gaseous ZrF3; PBE0-D3(BJ); dipole moment: 0.00 D; HOMO energy: -5.88 eV; calculated HOMO-LUMO gap: 3.57 eV; zero-point energy: 14.1 kJ/mol; standard entropy at 298 K: 312 J/(mol K); harmonic wavenumber of the strongest infrared band: 671 cm-1